{"compound": "the reactant complex of the gas-phase ligand exchange GaF3 + SiH2Cl2 → GaHF2 + SiHCl2F", "system": "singlet", "method": "PW6B95-D3(BJ)//ωB97X-D3(BJ)", "remark": "not checked against measurements", "enthalpy relative to the separated reactants at 298 K [kJ mol⁻¹]": -54.5}
{"compound": "clean (010)-oriented NiSi surface (Pnma convention, b shorter than a and c)", "system": "C atom (bonded to 2 C and O, and to Ni of the surface) of intact adsorbed hexafluoroacetylacetone (enol), coverage 0.89 per nm²", "method": "PBEsol ΔSCF on r2SCAN+rVV10 geometries", "remark": "its lab check passed, but had no case like this; the thin slab distorts; the surface is metastable, as it has a lower form", "Fermi-referenced C 1s XPS binding energy calibrated to a single measured peak [eV]": 286.28}
{"compound": "the reaction Ti(CH3CH(CH3)O)3(CH3C(CH3)O)* → Ti(CH3CH(CH3)O)3* + CH3C(CH3)O* on Si-terminated C49-TiSi2(021) (axes a < c < b)", "method": "rev-vdW-DF2", "remark": "this method puts whole depositions too far uphill; the surface itself rearranges", "energy of reaction with all species adsorbed separately [eV]": 0.15}
{"compound": "bare Si(100), with buckled dimers (p(2×2))", "system": "Al atom (bonded to H and 2 C, and to 3 Si of the surface) of intact adsorbed AlHMe2, coverage 0.85 per nm²", "method": "r2SCAN ΔSCF on r2SCAN+rVV10 geometries", "remark": "its lab check passed, but had no case like this; its calibration, in a metal, may not carry over; at best metastable, as a reacted form is lower; less sure, as electrons probably drifted into a level that the hole pulls down", "E_B(Al 2p3/2) (adsorbate-free surface E_vac = 0, calibrated to one experimental line) [eV]": 79.70}
{"compound": "amorphous Ga₂O₃ (a-Ga₂O₃)", "system": "Ga atom (bonded to 5 O; 3.71 Å from the defect) at interstitial H (charge -1; as H on metal; nearest metals Ga at 1.6 Å, Ga at 2.8 Å, Ga at 2.9 Å, Ga at 3.0 Å and Ga at 3.2 Å)", "method": "DFT-r2SCAN", "remark": "such values missed their lab check; a learned potential made the glass; usually not the lowest form at this charge; the sign means little, as η is near 1", "C_Q (e²qQ/h) of ⁷¹Ga [MHz]": 19.5, "η (EFG)": 0.98}
{"compound": "gas-phase dissociation HfEt(NMe2) → Hf(NMe2) + C2H5", "method": "r2SCAN-D4//ωB97X-D3(BJ)", "remark": "not checked against measurements; the spin-orbit correction may lower a closed shell slightly too much", "bond dissociation energy (BDE) at 0 K [eV]": 2.69}
{"compound": "Sr-doped tetragonal (P42/nmc) ZrO₂ with Sr on 3.12% of cation sites and compensating vacancies on 1.56% of O sites", "system": "clamped to the polar phase's (001) plane at -3% biaxial strain, in its own lowest orientation, one quasi-random Zr31SrO63 cell", "method": "HSE06 on r2SCAN+rVV10 geometries", "remark": "not checked against measurements", "top of the occupied states relative to that of the polar orthorhombic Pca2_1 film, anion-aligned [eV]": 0.00, "conduction band edge relative to that of the polar Pca21 film, with levels aligned at the anions [eV]": 0.23}
{"compound": "silicon dangling bond with back bonds to two oxygen atoms and one silicon atom near the interface of SiO₂ with Si₀.₇₅Ge₀.₂₅(110) strained to match the silicon lattice", "system": "1.4 Å into the amorphous SiO2 from interface 1", "method": "DFT-r2SCAN", "remark": "one site in one model; the same calculation in HSE06 missed its lab check", "effective correlation energy U (negative for negative-U behavior), charge state 0 [eV]": 0.92}
{"compound": "polar orthorhombic (Pca21) ZrO2 with Al on 18.8% of the cation sites and compensating vacancies on 4.69% of the O sites", "system": "stress-free, one quasi-random Zr26Al6O61 cell, uniform polarization reversal through the tetragonal structure", "method": "HSE06 on r2SCAN+rVV10 geometries", "remark": "not checked against measurements; the polar phase is strongly distorted; the tetragonal structure is distorted; the reversed state isn't stable", "barrier to reach the tetragonal phase [meV per formula unit]": 7.7}
{"compound": "Ir(111)-(2×2) with 0.25 ML of O in fcc sites", "system": "C atom (bonded to 3 H and N; one of 6 alike) of intact adsorbed SiH(NMe2)3, coverage 0.98 per nm²", "method": "RPBE ΔSCF on r2SCAN+rVV10 geometries", "remark": "its lab check passed, but had no case like this; at best metastable, as a reacted form is lower", "Fermi-referenced C 1s XPS binding energy calibrated to a single measured peak [eV]": 285.23}
{"compound": "the reaction Rh(CH2CHCH2)3* → Rh(CH2CHCH2)2(CH2CHCH)* + H* on Rh(111) precovered with 5.7 NH per nm²", "system": "1.57 nm² cell", "method": "RPBE//rev-vdW-DF2", "remark": "the barrier may be too low, as DFT didn't follow the whole path; DFT didn't follow the whole path; the reactant is unbound in this method, so this means little", "E_a from the adsorbed reactant [eV]": 2.15}
{"compound": "(0001) face of beta-Si₃N₄ carrying 6.0 NH₂ sites and 6.0 NH sites per nm²", "system": "band of the N-H stretch of hydrogen-bonded NH bonded to two Si (mixed with the N-H stretch of weakly hydrogen-bonded NH bonded to two Si; one mode per cell) at the reacting site after the step Mo(CO)6 → Mo(CO)5* + CO, 1.5 nm² cell", "method": "DFT-PBEsol", "remark": "not checked against measurements; the product may have lower forms", "IR intensity per cell with the field normal to the surface [km/mol]": 18}
{"compound": "HN(CH₃)₂(ads) → CH₃NHCH₂(ads) + H(ads) on Si-terminated CoSi₂(111)", "method": "optB88-vdW//rev-vdW-DF2", "remark": "not checked against measurements", "energy of reaction with all species adsorbed separately [eV]": 0.50}
{"compound": "quartz (SiO₂)", "space_group": "P3₂21, no. 154", "system": "Kᵢ, in its lowest form at each charge", "method": "DFT-HSE06", "remark": "a doubtful state; depends on the cell's size; not checked against measurements", "ε(+1/-1) − E_VBM at ΔV/V = -1.5% (hydrostatic) [eV]": 6.536, "ε(+1/-1) − E_VBM at ΔV/V = +1.5% (hydrostatic) [eV]": 6.445, "Fermi level above E_V at which the stable charge state changes between +1 and -1, with -2% biaxial strain in the (001) plane [eV]": 6.612, "defect level E(+1/-1) − E_v in the most stable orientation, uniaxially stressed along [100] to -1% strain [eV]": 6.510, "defect level E(+1/-1) − E_v in the most stable orientation, uniaxially stressed along [100] to +1% strain [eV]": 6.430}
{"compound": "OH-terminated amorphous Al₂O₃ (7.2 OH nm⁻²)", "system": "reaction O-[C3H9Si]* + MoOCl4 → O-MoOCl3* + [C3H9Si]Cl at a full inhibitor layer of (dimethylamino)trimethylsilane (bound by SiMe3(NMe2) + H* → SiC3H9* + C2H7N; 2.7 per nm²), less one molecule per cell,, 1.11 nm² cell, gas at 10 Pa", "method": "transition-state theory on HSE06-D3(BJ)//r2SCAN+rVV10", "remark": "not checked against measurements; one patch of a glass that a learned potential made; the slab has a lower form; with estimated vibrations", "lg(r_net / s⁻¹) per site, competing pathways excluded, T = 250 °C": -1.9, "lg(r_net / s⁻¹) per site, competing pathways excluded, T = 400 °C": -1.6, "lg(r_net / s⁻¹) per site, competing pathways excluded, T = 550 °C": -1.4}
{"compound": "Mo(110) with adsorbed Mo(CH₂CHCH)", "method": "optB88-vdW//rev-vdW-DF2", "remark": "the same calculation in rev-vdW-DF2 missed its lab check", "formation energy referenced to solid Mo and gas-phase CH₄ and H₂ [eV]": 2.85}
{"compound": "amorphous In-Ga-Zn oxide (In:Ga:Zn = 1:1:2)", "system": "O atom (bonded to 1 In and 3 Zn; to 1 In and 2 Zn without the defect; 2.41 Å from the defect) at interstitial H (charge -1; as H on metal; nearest metals In at 1.8 Å, In at 2.0 Å, In at 2.9 Å, Zn at 3.0 Å and Zn at 3.0 Å)", "method": "DFT-r2SCAN", "remark": "such values missed their lab check; a learned potential made the glass; usually not the lowest form at this charge; includes a lasting rearrangement of the glass; the sign means little, as η is near 1", "electric quadrupole coupling constant C_Q of the O-17 nucleus [MHz]": 3.04, "η (EFG)": 0.93}
{"compound": "a-Si₂N₂O with coverages of 1.7 nm⁻² for NH₂, 3.4 nm⁻² for OH and 3.4 nm⁻² for NH", "system": "etch step (*NH)2(*O)Si(OH) + HCl(g) → (*NH)(*O)SiCl(OH) + *NH2 (HCl breaking the Si-N back bond), at the Si that starts bonded to O at 1.62, O at 1.66, N at 1.70 and N at 1.73 Å, whose 1.73 Å bond breaks, 1.18 nm² cell", "method": "r2SCAN+rVV10", "remark": "one patch of a glass that a learned potential made; one site of one small amorphous model; the saddle covers only a later part of the step; the surface is metastable, as it has a lower form", "change in surface-normal dipole per cell at the TS vs. the pre-reaction surface (outward positive) [e Å]": -0.20, "Hirshfeld partial charge on the reacting nitrogen in the transition state [e]": -0.20, "Hirshfeld partial charge on the reacting silicon in the transition state [e]": 0.50, "Hirshfeld partial charge on the reacting chlorine in the transition state [e]": -0.28, "Hirshfeld partial charge on the reacting hydrogen in the transition state [e]": 0.11}
{"compound": "thermally driven ALD of CoSi on cobalt/silicon-terminated CoSi(100), dosing the diazadiene complex [Co(iPr-dad)2] and then SiH₃Cl", "system": "doses: 10 Pa for 2 s then 100 Pa for 10 s, with 5 s purges, iPr-dad: 1,4-diisopropyl-1,4-diazabutadiene", "method": "a mean-field microkinetic model on rev-vdW-DF2 (worse than guessing on published processes)", "remark": "this model missed its lab check; growth from the precursor alone may be false; the model has no sink for the precursor's carbon, so any that stays limits growth; no growth of CoSi, with solid Si3N4 favoured; that may be false, as this functional puts deposition too far uphill; not yet steady", "net growth per cycle (GPC) of Co at 100 °C [atoms/nm²]": 0.0083, "net growth per cycle (GPC) of Si at 100 °C [atoms/nm²]": 0.00}
{"compound": "MoSi2", "space_group": "I4/mmm", "system": "Na on Si's site", "method": "PBEsol on r2SCAN geometries", "remark": "not checked against measurements; may not be converged with the cell's size", "dissolution energy of Na with elemental bulk Na and Si as reference states [eV]": 3.63}
{"compound": "gas-phase EI fragmentation pathway Rh(CO)(PH₃) + e⁻ → [Rh(PH₃)]⁺ + CO + 2e⁻", "method": "ωB97M-V//ωB97X-D3(BJ)", "remark": "not checked against measurements", "thermochemical onset at 0 K [eV]": 8.39}
{"compound": "low-density non-crystalline InGaZnO₄ (mass density 5.24 g/cm³)", "system": "O atom (neighbours Ga at 1.78 Å (which has 4 O), Ga at 1.88 Å (5 O), Zn at 2.01 Å (4 O); 2.55 Å from the defect) at an O vacancy holding one H (charge -1; as H on metal; the missing O was bonded to 1 Ga and 2 Zn; nearest metals Zn at 1.6 Å, Ga at 1.7 Å, Zn at 2.1 Å, Zn at 2.8 Å and Zn at 3.7 Å)", "method": "LAK ΔSCF on r2SCAN geometries", "remark": "not checked against measurements; a learned potential made the glass; it may ionize in a larger cell; metals trap two of the electrons, and in HSE06 such forms are almost never as stable as charge +1; without the cell's charged background, about 0.2 eV higher per unit of positive charge", "O 1s XPS binding energy shift vs. the mean over O atoms in the defect-free film [eV]": -0.92}
{"compound": "a-HfO₂ on a-Al₂O₃", "system": "Al atom (bonded to 5 O at 1.81 to 1.92 Å; 0.5 Å into the amorphous Al2O3 from the interface) in a stack", "method": "PBEsol ΔSCF on HSE06 geometries", "remark": "atoms' shifts narrowly missed their lab check; one small model of the interface; the frozen core made Al's shifts 12% off in test molecules", "E_B − ⟨E_B⟩ for Al 2p (average taken inside the amorphous Al₂O₃) [eV]": -0.13, "initial-state (IS) term of the Al 2p core-level shift (CLS) with the mean line inside the amorphous Al₂O₃ taken as zero [eV]": 0.10, "Al 2p final-state shift vs. the mean BE inside the a-Al₂O₃ layer [eV]": -0.23}
{"compound": "P-3m1 Pt2Al3(01-12) with one adsorbed Cl atom per cell", "system": "151 Å² surface cell", "method": "DFT-r2SCAN", "mean interatomic distance of bonded Al–Cl pairs linking added atoms and substrate [Å]": 2.32}